When a bilayer of boron phosphide on MoSSe (S-Mo-Se from the bottom) midway between AbA Bc and AbA Ca stacking (registry given bottom first, anions in caps, strained to a shared lattice constant a) is calculated with optB86b-vdW (remark: not checked against measurements; sensitive to the choice of valence shells), the energy vs. the AbA Bc stacking is 29.77 meV per unit cell and the distance from the top atomic plane of the lower layer to the bottom atomic plane of the upper layer is 3.540 Å.
We ran PBEsol ΔSCF on r2SCAN geometries on the fluorine-hydrogen pair (F(O)–H(i)) in romarchite (SnO) (charge 0, atom: O with 4 Sn at 2.20 to 2.30 Å and 1 F at 2.80 Å, 2.6 Å from the defect) (remark: such values missed their lab check) and found that its O 1s binding energy shift with respect to the pristine bulk is 0.00 eV.
When a surface Ga atom (bonded to 3 N, and to Cl of the adsorbate; level with the adsorbate-free surface's top heavy atom) beside intact adsorbed AlMe2Cl on clean (10-10) surface of GaN (1.01 nm⁻² coverage) is calculated with PBEsol ΔSCF on r2SCAN+rVV10 geometries (remark: its lab check passed, but had no case like this; its calibration, in a metal, may not carry over; at best metastable, as a reacted form is lower), the BE(Ga 2p3/2) relative to E_vac of the surface prior to adsorption (single-line experimental calibration) is 1122.26 eV.
When vacancy-assisted cobalt migration in B2 Hf1 in P6/mmm, hexagonal (on the Hf sublattice, in a pair with one Hf vacancy) is calculated with RPBE on r2SCAN geometries (remark: not checked against measurements; may not be converged with the cell's size), the solute–vacancy binding energy (positive = attractive) is -0.03 eV.
When the third transition state in the aqueous cleavage of the Si-Si bond of SiF3-SiF3 (a cluster model of silicon) by water (3 further explicit waters, in pure water, associative path; at this point: Si-Si breaks) is calculated with B3LYP-D4/C-PCM, the r(Si–Si_leaving) is 3.264 Å and the imaginary frequency (absolute value) is 55 cm^-1.
We ran r2SCAN ΔSCF on r2SCAN+rVV10 geometries on a Hf atom (bonded to 4 O, and to O of the surface) of intact adsorbed Hf(OMe)4 on a-Si2N2O with 1.7 NH2/nm², 3.4 OH/nm² and 3.4 NH/nm² (0.85 nm⁻² coverage) (remark: its lab check passed, but had no case like this; one small patch, and a learned potential made the glass; the surface is metastable, as it has a lower form; its calibration, in a metal, may not carry over; less sure for a transition metal in a compound) and found that its BE(Hf 4f7/2) relative to E_vac of the surface prior to adsorption (single-line experimental calibration) is 21.25 eV.
When the gold-manganese pair (Au(Si)–Mn(i)) in Si-I (charge +1, spin 3/2, about C3v symmetry, nucleus: Au with 4 Si at 2.34 to 2.50 Å and 1 Mn at 2.57 Å, part of the defect, 2.57 Å from the atom with the most spin) is calculated with DD-PBE0 on HSE06 geometries (remark: may be spin-contaminated; sensitive to the k-mesh), the Voronoi atomic spin population ρ is -0.193 electrons.
We ran r2SCAN-D4//ωB97X-D3(BJ) on the gas-phase oxidative addition W(CO)5 + H2S → WH(SH)(CO)5 (remark: the same calculation in ωB97M-V missed its lab check on transition metals' reaction enthalpies; the path may end in a higher isomer of the product) and found that its enthalpy change of the reaction at 298 K is -61.9 kJ/mol.
We ran RPBE ΔSCF on r2SCAN+rVV10 geometries on a Sn atom (bonded to 4 Cl, and to Ir of the surface) of intact adsorbed SnCl4 on Ir(111), with a quarter layer of O in fcc hollows (2×2) (coverage 0.98 per nm²) (remark: its lab check passed, but had no case like this; its calibration, in a metal, may not carry over; at best metastable, as a reacted form is lower) and found that its binding energy of the Sn 3d5/2 photoemission line (zero at the Fermi level, calibrated using one measured line) is 485.70 eV.
When an H atom (neighbours Ga at 1.63 Å (which has 4 O), In at 2.03 Å (4 O); nearest O at 2.55 and 2.55 Å) at an O vacancy holding one H (charge 0; as H on metal; the missing O was bonded to 1 In and 2 Ga; nearest metals Ga at 1.8 Å, In at 2.2 Å, Ga at 2.3 Å, Ga at 3.3 Å and Ga at 3.7 Å) in amorphous oxide of In and Ga in the atomic ratio 1:2 is calculated with LAK on r2SCAN geometries (remark: not checked against measurements; a learned potential made the glass; this form is never the stable one in HSE06), the ¹H Fermi contact hyperfine coupling is 18.7 MHz, the principal ¹H hyperfine coupling constant of least magnitude is 16.3 MHz, the second-strongest principal hyperfine coupling to the hydrogen-1 nucleus is 17.3 MHz and the ¹H hyperfine interaction along the principal axis of strongest coupling is 22.7 MHz.
We ran CCSD(T)//ωB97X-D3(BJ) on the reaction MnI(CO)3(g) + e⁻ → Mn(CO)3⁻(g) + I(g) (remark: not checked against measurements; some of this molecule's thresholds have a large triples correction; a ground state's spin is unsure) and found that its thermochemical reaction threshold ΔE(0 K) is 1.97 eV.
When the amorphous phase of In-Ga-Zn-O with 2:1:3 cation stoichiometry (defect-free) is calculated with HSE06 ΔSCF on r2SCAN geometries (remark: such values missed their lab check; a learned potential made the glass), the change in the average O 1s minus Ga 2p core-level binding-energy separation with respect to crystalline β-Ga2O3, mean over 7 quenched samples is -0.37 eV, the lowest of 7 quenched samples, change in the mean EB(O 1s) − EB(Ga 2p) relative to crystalline β-Ga2O3 is -0.56 eV, the shift in mean EB(O 1s) − EB(Ga 2p) with respect to crystalline β-Ga2O3, largest of 7 quenched samples is -0.24 eV, the sample-to-sample variation (1σ) of the shift in the average O 1s minus Ga 2p binding-energy separation for 7 quenched samples is 0.13 eV, the Δ(mean ΔBE O 1s − In 3d) vs crystalline In2O3, mean of 7 quenched samples is 0.02 eV and the lowest shift among 7 quenched samples in the mean O 1s minus In 3d binding-energy difference, referenced to crystalline In2O3 is -0.10 eV.
When a Zn atom (bonded to 4 O; 3.87 Å from the defect) at interstitial H (charge +1; as a hydroxyl; nearest metals Zn at 2.4 Å, Zn at 2.5 Å, Ga at 2.6 Å, Zn at 2.7 Å and Ga at 3.4 Å) in amorphous oxide of Ga and Zn in the atomic ratio 1:2 is calculated with r²SCAN (remark: such values missed their lab check; a learned potential made the glass; includes a lasting rearrangement of the glass), the electric quadrupole interaction constant C_Q(⁶⁷Zn) is 31.8 MHz and the asymmetry parameter of the nuclear quadrupole interaction is 0.80.
When a free-standing (100) film of 6 cation layers cut from polar orthorhombic (Pca21) HfO2 (polar axis c, 1×2 cell, bare, doped with 1 Zr for Hf per 51 Å² cell, dopants in the middle layers) is calculated with LDA on r2SCAN+rVV10 geometries (remark: not checked against measurements), the solution energy (taking up monoclinic ZrO2 and giving off monoclinic HfO2) is -0.015 eV per Zr and the absolute change in vacuum-level offset upon doping is 0.03 eV.
We ran HISS on interstitial H in amorphous In-Hf-Zn oxide (In:Hf:Zn = 3:1:2) (145-atom sample no. 5) (remark: a learned potential made the glass; not checked against measurements) and found that its energy below the CB edge at which the formation energies of the most stable +1 site and the most stable -1 site cross (hydride only for charge -1) is -0.31 eV and its defect level +1/-1 below EC (positive = below the CBM), with each charge state at its minimum-energy site is 0.09 eV.
When the band of the Si-O stretch of OH bonded to Hf and Si (one mode per cell) at the reacting site before the step O-HfCl3* + tBuOH → O-HfCl2(OtBu)* + HCl (earlier: HfCl4 binds at O-H and loses Cl as HCl) on α-cristobalite SiO2(101) surface with 4.9 single silanol groups per nm² (A_cell = 1.6 nm²) is calculated with r2SCAN+rVV10 (remark: not checked against measurements; less sure, as it couples to atoms that were held), the absolute IR intensity A per cell (E-field perpendicular to the surface) is 40 km/mol.